First-principles data

- monoclinic HfO2(010) between TiN(001) electrodes, Hf atom (bonded to 5 O at 2.06 to 2.28 Å, 1 F at 2.10 Å and 1 N at 2.45 Å; bonded to the added F; 2.6 Å into the monoclinic HfO2(010) from the electrode's outer plane) at F on O's site (2.1 Å into the monoclinic HfO2(010) from the electrode's outer plane) in a stack: LAK ΔSCF on r2SCAN geometries (remark: atoms' shifts narrowly missed their lab check; one small model of the interface; the stack has a lower, rebuilt form; includes a wider rearrangement of the stack; atoms move off their sites; a final state screened by an electron from the metal, up to 1 eV under the poorly screened one; the oxide's binding energies are probably too high) difference of the Hf 4f binding energy from that of gaseous HfF4 (the solid's counted from the Fermi level, and the gas's from the vacuum level) -7.91 eV